Formula & Space group & Method & Position of the reflectivity dip [nm] & R$_{min}$ at the reflectivity dip [%] \\
\hline
ScMg$_5$In$_6$ & No. 71 & r²SCAN & 520 & 69 \\
Hf$_2$MoSb & No. 123 & r²SCAN & 400 & 47 \\
Ca3AgO4 & Pm-3m & r²SCAN & 560 & 1 \\
Sc$_3$Zn$_4$Ga$_4$ & No. 71 & r²SCAN & 490 & 51 \\
CaYRh2Ga & Imm2 & r²SCAN & 530 & 45 \\
V$_{12}$Rh$_3$Ga & No. 47 & r²SCAN & 400 & 56 \\
AgTiTe3 & P21/m & r²SCAN+rVV10 & 410 & 31 \\
Mg$_2$RuIn & No. 44 & r²SCAN & 610 & 46 \\